SiH$_{2}$Cl$_{2}$ + Si$_{2}$Cl$_{6}$ → SiHCl$_{2}$SiCl$_{3}$ + SiHCl$_{3}$ (silylation, gas phase) / transition-state theory with Eckart tunneling on PW6B95-D3(BJ)//ωB97X-D3(BJ) (remark: not checked against measurements) / log10 k at 100 °C (high-pressure limit, k in cm³ molecule⁻¹ s⁻¹) -50.9 / log10 k at 200 °C (high-pressure limit, k in cm³ molecule⁻¹ s⁻¹) -43.4 / log10 k at 300 °C (high-pressure limit, k in cm³ molecule⁻¹ s⁻¹) -38.4 / log10 k at 400 °C (high-pressure limit, k in cm³ molecule⁻¹ s⁻¹) -34.9
formation of RuO$_{2}$(SiH$_{3}$O)(OH) from RuO$_{4}$ and SiH$_{4}$ via gas-phase addition / transition-state theory with Eckart tunneling on ωB97M-V//ωB97X-D3(BJ) (remark: not checked against measurements; may be far slower at low pressure) / log10 k at 100 °C (high-pressure limit, k in cm³ molecule⁻¹ s⁻¹) -17.3 / log10 k at 200 °C (high-pressure limit, k in cm³ molecule⁻¹ s⁻¹) -16.2 / log10 k at 300 °C (high-pressure limit, k in cm³ molecule⁻¹ s⁻¹) -15.5 / log10 k at 400 °C (high-pressure limit, k in cm³ molecule⁻¹ s⁻¹) -14.9
gas-phase oxidative addition Pt(CH3)2(cod) + CH3OH → PtH(CH3O)(CH3)2(cod), cod: 1,5-cyclooctadiene / transition-state theory with Eckart tunneling on PW6B95-D3(BJ)//ωB97X-D3(BJ) (remark: the same calculation in ωB97M-V missed its lab check on rates; part of the path wasn't followed, so the barrier may be higher; may be far slower at low pressure) / log10 k at 100 °C (high-pressure limit, k in cm³ molecule⁻¹ s⁻¹) -40.2 / log10 k at 200 °C (high-pressure limit, k in cm³ molecule⁻¹ s⁻¹) -34.7 / log10 k at 300 °C (high-pressure limit, k in cm³ molecule⁻¹ s⁻¹) -31.0 / log10 k at 400 °C (high-pressure limit, k in cm³ molecule⁻¹ s⁻¹) -28.5
SiHCl$_{3}$ + SiH$_{4}$ → SiH$_{3}$SiCl$_{3}$ + H$_{2}$ (silylation, gas phase) / transition-state theory with Eckart tunneling on ωB97M-V//ωB97X-D3(BJ) (remark: not checked against measurements) / log10 k at 100 °C (high-pressure limit, k in cm³ molecule⁻¹ s⁻¹) -54.0 / log10 k at 200 °C (high-pressure limit, k in cm³ molecule⁻¹ s⁻¹) -45.6 / log10 k at 300 °C (high-pressure limit, k in cm³ molecule⁻¹ s⁻¹) -39.9 / log10 k at 400 °C (high-pressure limit, k in cm³ molecule⁻¹ s⁻¹) -35.9
gas-phase oxidative addition RhCp + NH3 → RhH(NH2)Cp / transition-state theory with Eckart tunneling on ωB97M-V//ωB97X-D3(BJ) (remark: this method missed its lab check on rates; needs a change of spin, so may be far slower; may be far slower at low pressure) / log10(k$_{∞}$/cm³ molecule⁻¹ s⁻¹) at 100 °C on the triplet surface -16.5 / log10(k$_{∞}$/cm³ molecule⁻¹ s⁻¹) at 200 °C on the triplet surface -15.7 / log10(k$_{∞}$/cm³ molecule⁻¹ s⁻¹) at 300 °C on the triplet surface -15.1 / log10(k$_{∞}$/cm³ molecule⁻¹ s⁻¹) at 400 °C on the triplet surface -14.6
SiH$_{2}$I$_{2}$ + SiH$_{4}$ → SiH$_{3}$SiH$_{2}$I + HI (silylation, gas phase) / transition-state theory with Eckart tunneling on r2SCAN-D4//ωB97X-D3(BJ) (remark: not checked against measurements) / log10 k at 100 °C (high-pressure limit, k in cm³ molecule⁻¹ s⁻¹) -37.8 / log10 k at 200 °C (high-pressure limit, k in cm³ molecule⁻¹ s⁻¹) -32.5 / log10 k at 300 °C (high-pressure limit, k in cm³ molecule⁻¹ s⁻¹) -28.9 / log10 k at 400 °C (high-pressure limit, k in cm³ molecule⁻¹ s⁻¹) -26.4
gas-phase formation of NbClF$_{4}$ and HF from NbF$_{5}$ and HCl by protonolysis / transition-state theory with Eckart tunneling on PBE0-D3(BJ)//ωB97X-D3(BJ) (remark: the same calculation in ωB97M-V missed its lab check on rates) / log10 k at 100 °C (high-pressure limit, k in cm³ molecule⁻¹ s⁻¹) -16.7 / log10 k at 200 °C (high-pressure limit, k in cm³ molecule⁻¹ s⁻¹) -15.9 / log10 k at 300 °C (high-pressure limit, k in cm³ molecule⁻¹ s⁻¹) -15.3 / log10 k at 400 °C (high-pressure limit, k in cm³ molecule⁻¹ s⁻¹) -14.9
gas-phase oxidative addition of CH$_{3}$CH$_{2}$I to W(CO)$_{5}$ to form W(C$_{2}$H$_{5}$)I(CO)$_{5}$ / transition-state theory with Eckart tunneling on ωB97M-V//ωB97X-D3(BJ) (remark: this method missed its lab check on rates; may be far slower at low pressure; backside and radical paths weren't searched) / log10 k at 100 °C (high-pressure limit, k in cm³ molecule⁻¹ s⁻¹) -22.3 / log10 k at 200 °C (high-pressure limit, k in cm³ molecule⁻¹ s⁻¹) -20.8 / log10 k at 300 °C (high-pressure limit, k in cm³ molecule⁻¹ s⁻¹) -19.7 / log10 k at 400 °C (high-pressure limit, k in cm³ molecule⁻¹ s⁻¹) -19.0
gas-phase reaction CoCp(CO) + SiH3OH → CoH(OSiH3)Cp(CO), second reactant: a molecular model of a lone silanol, in its smallest model; surface modeled: silica / transition-state theory with Eckart tunneling on CCSD(T)//ωB97X-D3(BJ) (remark: not checked against measurements; needs a change of spin, so may be far slower; its basis overbinds saddles with such heavy atoms, so the barrier is probably too low) / log₁₀ k$_{∞}$ at 100 °C (singlet PES, k$_{∞}$ in cm³ molec⁻¹ s⁻¹) -20.2 / log₁₀ k$_{∞}$ at 200 °C (singlet PES, k$_{∞}$ in cm³ molec⁻¹ s⁻¹) -19.3 / log₁₀ k$_{∞}$ at 300 °C (singlet PES, k$_{∞}$ in cm³ molec⁻¹ s⁻¹) -18.7 / log₁₀ k$_{∞}$ at 400 °C (singlet PES, k$_{∞}$ in cm³ molec⁻¹ s⁻¹) -18.2
metathesis reaction SiH$_{3}$N(CH$_{3}$)$_{2}$ + BCl$_{3}$ → SiH$_{2}$ClN(CH$_{3}$)$_{2}$ + BHCl$_{2}$ in the gas phase / transition-state theory with Eckart tunneling on r2SCAN-D4//ωB97X-D3(BJ) (remark: not checked against measurements) / log10 k at 100 °C (high-pressure limit, k in cm³ molecule⁻¹ s⁻¹) -20.7 / log10 k at 200 °C (high-pressure limit, k in cm³ molecule⁻¹ s⁻¹) -19.5 / log10 k at 300 °C (high-pressure limit, k in cm³ molecule⁻¹ s⁻¹) -18.8 / log10 k at 400 °C (high-pressure limit, k in cm³ molecule⁻¹ s⁻¹) -18.2
the gas-phase ligand exchange Rh(CH2CHCH2)3 + SiCl4 → Rh(CH2CHCH2)2Cl + SiCl3CH2CHCH2 / transition-state theory with Eckart tunneling on ωB97M-V//ωB97X-D3(BJ) (remark: not checked against measurements; part of the path wasn't followed, so the barrier may be higher) / log10 k at 100 °C (high-pressure limit, k in cm³ molecule⁻¹ s⁻¹) -30.8 / log10 k at 200 °C (high-pressure limit, k in cm³ molecule⁻¹ s⁻¹) -27.6 / log10 k at 300 °C (high-pressure limit, k in cm³ molecule⁻¹ s⁻¹) -25.5 / log10 k at 400 °C (high-pressure limit, k in cm³ molecule⁻¹ s⁻¹) -24.0
HfF$_{4}$ + Si$_{2}$H$_{6}$ → Hf(SiH$_{3}$)F$_{3}$ + SiH$_{3}$F (silylation, gas phase) / transition-state theory with Eckart tunneling on PW6B95-D3(BJ)//ωB97X-D3(BJ) (remark: not checked against measurements) / log10 k at 100 °C (high-pressure limit, k in cm³ molecule⁻¹ s⁻¹) -31.8 / log10 k at 200 °C (high-pressure limit, k in cm³ molecule⁻¹ s⁻¹) -28.0 / log10 k at 300 °C (high-pressure limit, k in cm³ molecule⁻¹ s⁻¹) -25.5 / log10 k at 400 °C (high-pressure limit, k in cm³ molecule⁻¹ s⁻¹) -23.7
gas-phase ligand exchange between Ir(acac)(CO)$_{2}$ and SiH$_{2}$Cl$_{2}$ forming IrCl(CO)$_{2}$ and SiH$_{2}$ClOC(CH$_{3}$)(CHC(CH$_{3}$)(O)), acac: acetylacetonate / transition-state theory with Eckart tunneling on PBE0-D3(BJ)//ωB97X-D3(BJ) (remark: not checked against measurements) / log10 k at 100 °C (high-pressure limit, k in cm³ molecule⁻¹ s⁻¹) -27.3 / log10 k at 200 °C (high-pressure limit, k in cm³ molecule⁻¹ s⁻¹) -24.7 / log10 k at 300 °C (high-pressure limit, k in cm³ molecule⁻¹ s⁻¹) -23.0 / log10 k at 400 °C (high-pressure limit, k in cm³ molecule⁻¹ s⁻¹) -21.8
the gas-phase reaction MoH2Cp2 + Si(NH2)4 → MoH2(NHSi(NH2)3)Cp + CpH, second reactant: a molecular model of an amino group; surface modeled: silicon nitride / transition-state theory with Eckart tunneling on PBE0-D3(BJ)//ωB97X-D3(BJ) (remark: not checked against measurements; another of the model's groups binds in the highest saddle, which may lie too low) / log10 k at 100 °C (high-pressure limit, k in cm³ molecule⁻¹ s⁻¹) -37.4 / log10 k at 200 °C (high-pressure limit, k in cm³ molecule⁻¹ s⁻¹) -32.8 / log10 k at 300 °C (high-pressure limit, k in cm³ molecule⁻¹ s⁻¹) -29.7 / log10 k at 400 °C (high-pressure limit, k in cm³ molecule⁻¹ s⁻¹) -27.6
gas-phase ligand exchange Pt(MeCp)(CH3)3 + SiH3N(CH3)2 → Pt(N(CH3)2)(MeCp)(CH3)2 + SiH3CH3 / transition-state theory with Eckart tunneling on PBE0-D3(BJ)//ωB97X-D3(BJ) (remark: not checked against measurements) / log10 k at 100 °C (high-pressure limit, k in cm³ molecule⁻¹ s⁻¹) -42.0 / log10 k at 200 °C (high-pressure limit, k in cm³ molecule⁻¹ s⁻¹) -36.8 / log10 k at 300 °C (high-pressure limit, k in cm³ molecule⁻¹ s⁻¹) -33.4 / log10 k at 400 °C (high-pressure limit, k in cm³ molecule⁻¹ s⁻¹) -31.0
the gas-phase ligand exchange SiCl4 + SiH2Cl2 → SiHCl3 + SiHCl3 / transition-state theory with Eckart tunneling on PBE0-D3(BJ)//ωB97X-D3(BJ) (remark: not checked against measurements) / log10 k at 100 °C (high-pressure limit, k in cm³ molecule⁻¹ s⁻¹) -38.2 / log10 k at 200 °C (high-pressure limit, k in cm³ molecule⁻¹ s⁻¹) -33.2 / log10 k at 300 °C (high-pressure limit, k in cm³ molecule⁻¹ s⁻¹) -30.0 / log10 k at 400 °C (high-pressure limit, k in cm³ molecule⁻¹ s⁻¹) -27.7
gas-phase formation of SiH$_{3}$OCHO and HN(CH$_{3}$)$_{2}$ from SiH$_{3}$N(CH$_{3}$)$_{2}$ and HCOOH by protonolysis / transition-state theory with Eckart tunneling on PW6B95-D3(BJ)//ωB97X-D3(BJ) (remark: the same calculation in ωB97M-V missed its lab check on rates; overstated, as the saddle lies below the reactants) / log10 k at 100 °C (high-pressure limit, k in cm³ molecule⁻¹ s⁻¹) -12.5 / log10 k at 200 °C (high-pressure limit, k in cm³ molecule⁻¹ s⁻¹) -13.0 / log10 k at 300 °C (high-pressure limit, k in cm³ molecule⁻¹ s⁻¹) -13.3 / log10 k at 400 °C (high-pressure limit, k in cm³ molecule⁻¹ s⁻¹) -13.5
the gas-phase abstraction Ir(EtCp)(cod) + CH3 → Ir(cyclo[C(CH2CH2)CHCHCHCH])(cod) + CH4, cod: 1,5-cyclooctadiene / transition-state theory with Eckart tunneling on ωB97M-V//ωB97X-D3(BJ) (remark: not checked against measurements) / log10 k at 100 °C (high-pressure limit, k in cm³ molecule⁻¹ s⁻¹) -20.3 / log10 k at 200 °C (high-pressure limit, k in cm³ molecule⁻¹ s⁻¹) -19.1 / log10 k at 300 °C (high-pressure limit, k in cm³ molecule⁻¹ s⁻¹) -18.1 / log10 k at 400 °C (high-pressure limit, k in cm³ molecule⁻¹ s⁻¹) -17.4
gas-phase reaction HCl + Si(NH2)4 → NH3 + SiCl(NH2)3, second reactant: a molecular model of an amino group; surface modeled: silicon nitride / transition-state theory with Eckart tunneling on r2SCAN-D4//ωB97X-D3(BJ) (remark: not checked against measurements; overstated, as the saddle lies below the reactants) / log10 k at 100 °C (high-pressure limit, k in cm³ molecule⁻¹ s⁻¹) -10.7 / log10 k at 200 °C (high-pressure limit, k in cm³ molecule⁻¹ s⁻¹) -11.2 / log10 k at 300 °C (high-pressure limit, k in cm³ molecule⁻¹ s⁻¹) -11.5 / log10 k at 400 °C (high-pressure limit, k in cm³ molecule⁻¹ s⁻¹) -11.7
gas-phase reaction HfCpCl3 + SiH3OH → Hf(OSiH3)Cl3 + CpH, second reactant: a molecular model of a lone silanol, in its smallest model; surface modeled: silica / transition-state theory with Eckart tunneling on r2SCAN-D4//ωB97X-D3(BJ) (remark: not checked against measurements) / log10 k at 100 °C (high-pressure limit, k in cm³ molecule⁻¹ s⁻¹) -21.7 / log10 k at 200 °C (high-pressure limit, k in cm³ molecule⁻¹ s⁻¹) -20.4 / log10 k at 300 °C (high-pressure limit, k in cm³ molecule⁻¹ s⁻¹) -19.5 / log10 k at 400 °C (high-pressure limit, k in cm³ molecule⁻¹ s⁻¹) -18.8
gas-phase reaction Hf(CH3O)3Cp + Si(OH)2(OSiH3)2 → Hf(OSi(OH)(OSiH3)2)(CH3O)3 + CpH, second reactant: a molecular model of a geminal silanol; surface modeled: silica / transition-state theory with Eckart tunneling on ωB97M-V//ωB97X-D3(BJ) (remark: not checked against measurements) / log10 k at 100 °C (high-pressure limit, k in cm³ molecule⁻¹ s⁻¹) -21.0 / log10 k at 200 °C (high-pressure limit, k in cm³ molecule⁻¹ s⁻¹) -20.5 / log10 k at 300 °C (high-pressure limit, k in cm³ molecule⁻¹ s⁻¹) -20.1 / log10 k at 400 °C (high-pressure limit, k in cm³ molecule⁻¹ s⁻¹) -19.8
formation of WH(OH)Cl$_{4}$ from WOCl$_{4}$ and H$_{2}$ via gas-phase addition / transition-state theory with Eckart tunneling on CCSD(T)//ωB97X-D3(BJ) (remark: not checked against measurements; may be far slower at low pressure; its basis overbinds saddles with such heavy atoms, so the barrier is probably too low) / log10 k at 100 °C (high-pressure limit, k in cm³ molecule⁻¹ s⁻¹) -39.3 / log10 k at 200 °C (high-pressure limit, k in cm³ molecule⁻¹ s⁻¹) -33.8 / log10 k at 300 °C (high-pressure limit, k in cm³ molecule⁻¹ s⁻¹) -30.0 / log10 k at 400 °C (high-pressure limit, k in cm³ molecule⁻¹ s⁻¹) -27.3
gas-phase addition of N$_{2}$H$_{4}$ to Ta((CH$_{3}$)$_{3}$CN)(N(CH$_{3}$)$_{2}$)3 to give Ta((CH$_{3}$)$_{3}$CNH)(N(CH$_{3}$)$_{2}$)3(NH$_{2}$NH) (with N$_{2}$H$_{4}$ as the second reactant) / transition-state theory with Eckart tunneling on r2SCAN-D4//ωB97X-D3(BJ) (remark: not checked against measurements; may be far slower at low pressure) / log10 k at 100 °C (high-pressure limit, k in cm³ molecule⁻¹ s⁻¹) -19.7 / log10 k at 200 °C (high-pressure limit, k in cm³ molecule⁻¹ s⁻¹) -18.7 / log10 k at 300 °C (high-pressure limit, k in cm³ molecule⁻¹ s⁻¹) -18.0 / log10 k at 400 °C (high-pressure limit, k in cm³ molecule⁻¹ s⁻¹) -17.5
the gas-phase protolysis RuCp2 + HCl → RuCpCl + CpH / transition-state theory with Eckart tunneling on ωB97M-V//ωB97X-D3(BJ) (remark: this method missed its lab check on rates) / log10 k at 100 °C (high-pressure limit, k in cm³ molecule⁻¹ s⁻¹) -34.8 / log10 k at 200 °C (high-pressure limit, k in cm³ molecule⁻¹ s⁻¹) -30.0 / log10 k at 300 °C (high-pressure limit, k in cm³ molecule⁻¹ s⁻¹) -26.9 / log10 k at 400 °C (high-pressure limit, k in cm³ molecule⁻¹ s⁻¹) -24.7